Simulation summary

formula  space group  case  functional  result  measured
Ag2BeGeS4  #82  -  r2SCAN  electronic permittivity by r2SCAN 6.44  -
Al2CrTi3  #65  -  r2SCAN  net magnetic moment 0.00 μB per atom  -
In9NSb8  #1  -  r2SCAN  volume 32.3 Å³ per atom  -
Ag5In2  Cccm  (110) surface  r2SCAN  work function 4.34 eV  -
Li4O5Ta  #87  -  r2SCAN  formation energy -2.38 eV per atom  -
O3SnSr  #148  neutral O-site vacancy (VO)  r2SCAN  change of the net moment by a vacancy 0.00 μB  -
ordered MgSe0.2S0.8  #139  -  G0W0 with spin-orbit coupling  calculated band gap 4.39 eV  -
Zr2Ti2Co2In5  P2/m  -  r2SCAN  density 7.66 g/cm³; energy above competing phases 41 meV/atom; cohesive energy 4.17 eV/atom; states at Fermi level 0.35 per eV per atom  -
La7Mo7O30  #148  -  r²SCAN+U  formation energy -2.84 eV per atom  -
t-LaO4V  -  -  derived from HSE06, and from the study of self-trapping (r²SCAN, with the carrier's self-interaction removed), with any spin-orbit correction  calculated band gap, with any spin-orbit shift, less the depth of the self-trapped hole's level 3.61 eV  -
AcCu2Zn9  #141  (310) surface plane  r2SCAN  surface energy 1.31 J/m²  -
tetragonal BiClO  -  -  HSE06  calculated least direct gap 4.12 eV  smallest direct gap = 3.5 eV (298 K, optical absorption)